Compound	Symmetry	System	Functional	Remark	Result
1T-TiS2	P-3m1	-	vdW-DF2	-	arithmetic mean of the Voigt and Reuss shear moduli 21.89 GPa; Young's modulus E in the Hill approximation 54.59 GPa; c11 128.2 GPa; c12 27.86 GPa; c13 10.07 GPa
tetragonal AgCuAl2S4	I-42m	-	DFT-HSE06	-	ΔH_f -0.90 eV per atom
tetragonal MgSc2Fe	P4/mmm	-	WC	doubtful	mean Fermi velocity ⟨v_F⟩ 3.173 10⁵ m/s
NbSn2S3Se3	R3	at 6 GPa	r2SCAN+rVV10	-	volume change -12.05 %
monoclinic BeSnPAs	Cc	-	SCAN	doubtful: it includes the strain energy of another functional's geometry	ΔH_f -0.25 eV per atom
IrCu3Al3	R3m	-	DFT-r2SCAN	-	DOS within ~0.2 eV of E_F 0.334 states/eV per atom
cubic Ge2MnReO6	Fm-3m	-	DFT-PBEsol	doubtful	atomic volume 11.2 A^3/atom
MnZn3Te2Se2	Cmm2	-	DFT-r2SCAN	not the ground state	bulk elastic modulus 32 GPa
trigonal TiNb3S4Se4	P3m1	pressurized to 6 GPa	r2SCAN+D3(BJ)	doubtful	net spin moment 0.20 μB per atom
trigonal YSc4GaN6	P3m1	at the lattice parameters of YSc4InN6	DFT-PBEsol	-	bulk elastic modulus 167 GPa
trigonal Sn2VSe5Te	P3m1	-	DFT-r2SCAN	-	DOS within ~0.2 eV of E_F 0.452 states/eV per atom; electron spin polarization in an energy window around E_F 63.61 %; largest local spin magnetic moment μ_spin 1.733 μB
HfZr2PtAu2Al3	Amm2	-	DFT-PBEsol	-	atomic volume 17.9 A^3/atom
monoclinic ReSnTeS2Se	Cm	+3% biaxial strain parallel to (010)	DFT-PBEsol	-	atomic volume 24.3 A^3/atom
LiMgFeO3	Imm2	+0.75% uniaxial strain along [001]	DFT-PBEsol	doubtful: it relaxed to a cell whose proportions differ from the given one's by over 8%	atomic volume 9.0 A^3/atom
tetragonal Cd2Sn3ZnO6	P4mm	-	DFT-HSE06	-	calculated smallest direct gap 1.642 eV
Pt2Pb3	P-3m1	on the lattice of Pt2In3	DFT-r2SCAN	-	⟨d_NN⟩ 2.711 angstrom; average distance from the Pb site to its first coordination shell 2.978 angstrom